InAl5N6 (No. 123)
functional: LDA (VWN)
theoretical E_gap: 2.03 eV

NbVO4 (No. 119), biaxially strained by +1% in the (001) plane, cell otherwise fixed
functional: GGA-PBEsol
mean nearest-neighbour (NN) spacing: 1.988 Å
d_min(V–first shell): 1.990 Å
largest V–ligand distance in the first coordination shell: 2.029 Å

NiFeB2 (No. 14)
functional: GGA-PBEsol
total magnetic moment per atom: 0.05 μB/atom

ScSbSeTe2 (No. 160), biaxial ε∥ = -1%, (0001) plane
functional: DFT-LDA
mean atomic volume: 27.2 A^3/atom

hcp Mo
functional: PW91
electronic DOS in a window of about ±0.2 eV centered on the Fermi energy: 1.337 states/eV per atom

InGa3Sb4 (No. 215)
functional: rSCAN
mean atomic volume: 30.3 A^3/atom

Ge3HfO8 (No. 71)
functional: HSE06@PBE
theoretical E_gap: 3.38 eV

ZrO2 (Pca21), at 7.5 GPa
functional: GGA-PBEsol
crystallographic density Dx: 6.279 g/cc
mean nearest-neighbour (NN) spacing: 2.052 Å
shortest Zr–X distance (X any atom): 2.022 Å
measured: ZrO2 (baddeleyite, P21/c) at ambient pressure: density = 5.7 g/cm³ (specific gravity)

P-AuBr
functional: PBE+D3
remark: doubtful
direction-averaged hole mass mh (harmonic mean): 0.576 m_0

TlScS2 (No. 194)
functional: r²SCAN
lowest q = 0 optical phonon frequency ν_opt (minus sign if imaginary): 33.32 1/cm
average ε∞: 7.900
direction-averaged n(0): 2.811

C15 Al2Sr
functional: r²SCAN
remark: without LO-TO splitting
highest-frequency Γ mode without LO–TO splitting: 289 1/cm

HfSiC2 (No. 156)
functional: DFT-LDA
remark: doubtful: it includes the strain energy of another functional's geometry
E_form: -0.05 eV per atom

Ni2FeO4 (No. 227)
functional: LDA (VWN)
remark: doubtful
electronic DOS in a window of about ±0.4 eV centered on the Fermi energy: 0.759 states/eV per atom

In2O3 (No. 191)
functional: GGA-PBE
crystallographic density Dx: 5.463 g/cc
mean nearest-neighbour (NN) spacing: 2.219 Å
a-axis lattice constant: 5.758 Å
c-axis length: 2.939 Å
avg. NN distance at the In site (6 neighbors): 2.219 Å
measured: In2O3 (D5_3, Ia-3): density = 7.179 g/cm³

Sn2TiS6 (No. 164)
functional: PBE+D3(BJ)
theoretical min. direct gap: 0.586 eV

InNi2La2 (No. 127), applied [110]–[001] shear of +1.5%
functional: DFT-LDA
electronic DOS in a window of about ±0.2 eV centered on the Fermi energy: 0.695 states/eV per atom